[r2SCAN ΔSCF] amorphous InGaZnO_x (In/Ga/Zn molar ratio 3/2/1), In atom (neighbours O at 2.01, 2.05, 2.07, 2.25 and 2.44 Å; nearest metal In at 3.06 Å; 2.28 Å from the defect) at an O vacancy (charge +2; the missing O was bonded to 3 In and 1 Ga; nearest metals In at 2.3 Å, In at 2.4 Å, Ga at 2.4 Å, In at 2.5 Å and Ga at 3.7 Å) (remark: not checked against measurements; a learned potential made the glass; without the cell's charged background, about 0.2 eV higher per unit of positive charge): core-level In 3d binding-energy shift (relative to its element's mean in the defect-free film) = 0.51 eV
[hybrid DFT (HSE06)] sinoite (Si2N2O), vanadium on the Si site, net spin 0 μB at charge +1 and 1 μB at charge 0 (remark: such values missed their lab check): emission width at 0 K (electron capture at charge +1) = 0.62 eV
[HSE06-D3(BJ)//r2SCAN+rVV10] H-covered GaN(0001), reaction N2H4(g) + H* → N2H3* + H2(g) (exchange with a surface group; the molecule's H atom bonds to the surface group's H atom, and the rest of the molecule stays on the surface) at a surface Ga atom, H on three top atoms in four, 1.05 nm² cell (remark: not checked against measurements): adsorption energy before reaction (negative if bound) = -1.92 eV, reaction energy (from the separated reactants to the separated products) = -1.24 eV, reaction energy (from the separated reactants to the adsorbed products, before desorption) = -1.47 eV, desorption energy of the gaseous product = 0.23 eV
[DFT (r2SCAN)] rhodium silicide Rh2Si in #62, pair made of a vacant Rh site and C in an interstitial position, vacancy on the 4c Rh site whose nearest neighbor is Si at 2.47 Å: relaxation volume (192-site supercell) = 5.3 Å³, distance from the defect atom to the nearest Si atom = 1.86 Å, distance from the C defect atom to the center of the vacant site = 2.00 Å, Bader charge of the C defect atom = -1.11 e
[LAK on r2SCAN geometries] amorphous gallium zinc oxide with an atomic Ga:Zn ratio of 1:1, O atom (bonded to 1 Ga and 3 Zn; 3.60 Å from the defect) at an O vacancy (charge 0; the missing O was bonded to 2 Ga and 1 Zn; nearest metals Ga at 1.2 Å, Ga at 1.7 Å, Zn at 2.7 Å, Ga at 3.1 Å and Zn at 3.3 Å) (remark: such values missed their lab check; a learned potential made the glass): quadrupole coupling C_Q of ¹⁷O = -3.51 MHz
[rev-vdW-DF2] reaction Ni(dmap)2* → Ni(dmap)* + dmap* on Ni/Si-terminated NiSi(111) precovered with 3.9 I per nm², 1.54 nm² cell, dmap: 1-dimethylamino-2-propoxide (remark: this method missed its lab check on clean surfaces' barriers; the clean surface was searched harder than the layer): energy of the transition state less that on the clean surface, both relative to the gas = 1.01 eV
[DFT (r2SCAN)] Co at the Σ9 (221)[1-10] symmetric tilt grain boundary in fcc Ir, one solute atom per 0.89 nm² (remark: not checked against measurements): free-surface segregation energy from a substitutional site in bulk Ir (negative if bound) (solute at its most stable site on either fracture surface) = -0.42 eV
[HSE06//r2SCAN+rVV10] OH-bearing a-SiO2 + 2.8 HF(ads)/nm² in a rearranged geometry, 1.45 nm² cell (remark: a rebuilt layer, which a real surface needn't reach; one patch of a glass that a learned potential made): lowest unoccupied level of the slab's upper half (relative to vacuum) = -1.86 eV
[rev-vdW-DF2] β-Si3N4(10-10) surface terminated with 4.5 NH2 and 4.5 NH per nm², band of the antisymmetric N-C stretch of CH3 bonded to N (3 modes per cell) at the reacting site after the step N-H* + Hf(NMe2)4 → N-Hf(NMe2)3* + HNMe2, 1.3 nm² cell (remark: such values missed their lab check in r2SCAN+rVV10; the product may have lower forms): harmonic wavenumber (intensity-weighted mean) = 1149 cm-1
[binary-encounter-Bethe (BEB) theory on G0W0 levels//ωB97X-D3(BJ)] gaseous ZrCl(NH2), name: amidochlorozirconium (remark: not checked against measurements; a ground state's spin is unsure): total electron-impact ionization cross section at 8 eV = 0.394 Å², total electron-impact ionization cross section at 10 eV = 1.11 Å², total electron-impact ionization cross section at 12 eV = 2.04 Å², total electron-impact ionization cross section at 15 eV = 4.08 Å², total electron-impact ionization cross section at 20 eV = 6.87 Å², total electron-impact ionization cross section at 30 eV = 10.1 Å²
[DFT (r2SCAN)] gallium arsenide GaAs in #216, silicon on the arsenic sublattice at the As-core Lomer dislocation, Burgers vector 1/2⟨110⟩, line along ⟨110⟩, glide plane (001), core structure: 5/7 ring, one defect per 16.0 Å of line (remark: this method missed its lab check in Si; includes the potential of a charged line, which depends on the cell; the crystal between the cell's cores is strongly sheared): binding energy to the dislocation (positive if they attract, Fermi level 0.24 eV above the valence band) = 0.79 eV, binding energy to the dislocation (positive if they attract, Fermi level 0.37 eV above the valence band) = 0.79 eV
[ωB97M-V/SMD//B3LYP-D4] Al-As bond-breaking step in wet etching of AlAs (modeled by the Al(OH)2(H2O)-AsH2 cluster) by liquid water, 3 further explicit waters, in pure water, hydrolysis (remark: this method missed its lab check; includes the metal's uptake of water; the metal may hold too few waters): Gibbs energy of the reactant complex relative to the separated reactants (25 °C) = -11.6 kJ/mol, Gibbs energy of the first transition state relative to the separated reactants (Al-As breaks, 25 °C) = 25.1 kJ/mol, Gibbs energy of the intermediate relative to the separated reactants (with the bond broken and no new group other than water on the metal, 25 °C) = 5.7 kJ/mol, Gibbs energy of the product complex relative to the separated reactants (25 °C) = -80.7 kJ/mol
[hybrid DFT (HSE06)] rutile GeO2 in #136, Ru on the Ge site, charge 0, spin 1, about D2h symmetry, nucleus: Ge with 6 O at 1.88 to 1.91 Å, 3.44 Å from the atom with the most spin, mean of 4 alike (remark: the isotropic part lacks core polarization): isotropic ⁷³Ge hyperfine coupling a = 1.02 MHz, axial ⁷³Ge hyperfine coupling b (A∥ = a + 2b) = -0.04 MHz
[LAK on r2SCAN geometries] amorphous indium gallium oxide with an atomic In:Ga ratio of 3:1, O atom (of those within 4 Å) whose 1s level changes most at an O vacancy holding one H (charge +1) (remark: such values missed their lab check; a learned potential made the glass; some sites aren't minima in HSE06; some sites include a lasting rearrangement of the glass): size of the quadrupole coupling C_Q of ¹⁷O (mean over the 5 sites where it's bonded to 3 In and 1 Ga) = 2.04 MHz, size of the quadrupole coupling C_Q of ¹⁷O (mean over the 7 sites where it's bonded to 4 In) = 2.10 MHz
[DFT (r2SCAN)] migration of oxygen in the plane of the coincidence interface between Rh(111) and the N-terminated (111) face of TiN, matched at 16:13 surface cells, rotated by 13.9°, TiN strained by -0.4% and -0.4% (remark: this method missed its lab check; an idealized interface): energy of the substitutional O above the most stable state of O there = 0.00 eV
[optB88-vdW//rev-vdW-DF2] NO adsorbed on Ru(0001) precovered with 1.9 (MeCp) per nm², 1.59 nm² cell (remark: the same calculation in rev-vdW-DF2 missed its lab check on clean surfaces; the clean surface's cell may differ in width): change in adsorption energy from the clean surface (positive if weaker) = -0.18 eV
[r2SCAN ΔSCF on r2SCAN+rVV10 geometries] Si(100)-(2×1), with one OH and one H on each dimer, and every OH on the same side of the row, S atom (in Cl2S, which has no bond to the surface; bonded to 2 Cl) of reacted SOCl2 (split into Cl2S (with no bond to the surface) and O (on Si)), coverage 0.85 per nm² (remark: its lab check passed, but had no case like this; the surface is metastable, as it has a lower form; other products may be lower; less sure, as electrons probably drifted into a level that the hole pulls down; a charge-transfer final state, so the main line may lie higher): core-level S 2p3/2 binding energy (from the vacuum level of the adsorbate-free surface, calibrated to one measured line) = 168.82 eV
[RPBE on rescaled r2SCAN geometries] Al in #225, He in an interstitial position, another low site, He next to 4 Al, 1.72 Å from the nearest ideal Al site (remark: not checked against measurements): relative energy (above r2SCAN's most stable site, which has He next to 6 Al; without zero-point energy) = 0.07 eV
[LAK on r2SCAN geometries] amorphous InGaZnO_x (In/Ga/Zn molar ratio 1/1/4), O atom (bonded to 4 Zn; 3.74 Å from the defect) at an O vacancy holding one H (charge +1; as H on metal; the missing O was bonded to 1 Ga and 2 Zn; nearest metals Ga at 1.8 Å, Zn at 2.1 Å, Zn at 2.8 Å, Zn at 3.2 Å and Zn at 3.3 Å) (remark: such values missed their lab check; a learned potential made the glass): quadrupole coupling C_Q of ¹⁷O = 3.00 MHz
[r2SCAN+rVV10] bare monoclinic HfO2(-111), reaction CCTBA → CO* + C11H10Co2O5* (dissociative adsorption), 1.31 nm² cell (remark: this method missed its lab check on barriers; a higher saddle may lie on the way; a lower path may exist): transition-state energy (relative to the separated reactants) = 1.13 eV, reverse barrier = 1.26 eV
[DFT (r2SCAN)] wurtzite AlN, pair made of Ga on the Al site and B on the Al site, charge 0, atom: Ga with 4 N at 1.92 to 1.99 Å, part of the defect: Bader charge of Ga (ground state) = 1.59 e
[HSE06 on r2SCAN geometries] amorphous indium zinc oxide with an atomic In:Zn ratio of 5:1, O atom (neighbours In at 2.11 Å (which has 5 O), In at 2.25 Å (6 O), In at 2.30 Å (5 O), In at 2.34 Å (6 O); 2.25 Å from the defect) at an O vacancy (charge +2; the missing O was bonded to 4 In; nearest metals In at 2.3 Å, In at 2.7 Å, In at 2.7 Å, In at 2.8 Å and In at 3.4 Å) (remark: such values missed their lab check; a learned potential made the glass; the sign means little, as η is near 1): quadrupole coupling C_Q of ¹⁷O = 2.67 MHz, field-gradient asymmetry η = 0.92
[LAK on r2SCAN geometries] amorphous InGaZnO_x (In/Ga/Zn molar ratio 1/2/1), In atom (bonded to 6 O; 3.67 Å from the defect) at interstitial H (charge +1; as a hydroxyl; nearest metals Zn at 2.2 Å, Zn at 2.6 Å, Ga at 2.7 Å, Ga at 2.8 Å and In at 2.9 Å) (remark: such values missed their lab check, which had only other elements; a learned potential made the glass): quadrupole coupling C_Q of ¹¹⁵In = 179 MHz
[DFT (r2SCAN)] niobium nitride NbN in #225, in compression along [111], other stresses relaxed (remark: in r2SCAN the structure is unstable, or nearly so, even before it's strained): true compressive stress (at 20% compressive strain) = 34.4 GPa